Compound & Case & Method & Remark & Result \\
\hline
N on O's site near the interface of SiO2 on the polar faces of GaN & 6.0 Å into the amorphous SiO2 from interface 2, the N face, (000-1), of GaN against SiO2, at a site bonded to 2 Si & HSE06 & one site in one model; a metastable level; includes a wider rearrangement of the stack; not converged with the cell's size; this method missed its lab check & +2/+1 trap level above the GaN valence band edge 2.17 eV; CTL (+2/+1) depth below the GaN CBM 1.04 eV; E$_t$ − E$_v$ (+2/+1), a-SiO$_2$ 3.20 eV; E$_c$ − E(+2/+1), amorphous SiO$_2$ 4.28 eV \\
N substituting for O near the interface of Al$_2$O$_3$ on GaN(0001) & 1.8 Å into the amorphous Al2O3 from interface 2, the N face, (000-1), of GaN against Al2O3, at a site bonded to 3 Al & HISS & one site in one model; includes a wider rearrangement of the stack; the same calculation in HSE06 missed its lab check & +2/0 trap level above the GaN valence band edge 0.90 eV \\